{"compound": "ZrTi2S2Se4", "space_group": "P3m1, trigonal", "system": "lattice fixed to that of ZrSn2S2Se4", "method": "DFT-LDA", "calculated Eg [eV]": 0.0}
{"compound": "FePb2", "space_group": "P42/mnm, tetragonal", "method": "BEEF-vdW", "remark": "not the ground state", "calculated Eg [eV]": 0.0}
{"compound": "Sr2LaCu", "space_group": "P4mm, tetragonal", "system": "lattice fixed to that of Ca2LaCu", "method": "HSE06 hybrid DFT", "calculated Eg [eV]": 0.0}
{"compound": "W2N", "space_group": "P63/mmc, hexagonal", "system": "+4.5% (10-10) biaxial strain", "method": "HSE06 hybrid DFT", "calculated Eg [eV]": 0.0}
{"compound": "MnCo3Ga4", "space_group": "P4/mmm, tetragonal", "system": "+3% [001] uniaxial strain, lateral dimensions fixed", "method": "HSE06 hybrid DFT", "calculated Eg [eV]": 0.0}
{"compound": "Ti3C2N", "space_group": "P-3m1, trigonal", "method": "r2SCAN meta-GGA", "calculated Eg [eV]": 0.0}
{"compound": "TiPd2In", "space_group": "Fm-3m, cubic", "method": "HSE03", "calculated Eg [eV]": 0.0}
{"compound": "MgHg3Te4", "space_group": "P-43m, cubic", "method": "revTPSS", "calculated Eg [eV]": 0.2}
{"compound": "CdHgZn2Se4", "space_group": "P3m1, trigonal", "system": "P = 2 GPa", "method": "r²SCAN+D3(BJ)", "calculated Eg [eV]": 0.7}
{"compound": "Al7P5Sb2", "space_group": "R3m, rhombohedral", "method": "PBEsol+D3(BJ)", "remark": "doubtful: the gap is so narrow that the bands may be crossed or inverted", "calculated Eg [eV]": 0.1}
{"compound": "Ba2HfS2Se2", "space_group": "I4/mmm", "system": "+2.4% biaxial strain in the (001) plane, other dimensions held", "method": "DD-r²SCANH", "calculated Eg [eV]": 1.9}
{"compound": "Cu3VS2Te2", "space_group": "Cmm2, orthorhombic", "method": "M06", "calculated Eg [eV]": 1.9}